Simulation summary

Compound; Space group; Functional; V/N [Å³/atom]
In3 Sn1; Pm-3m, No. 221; GGA-PBEsol; 26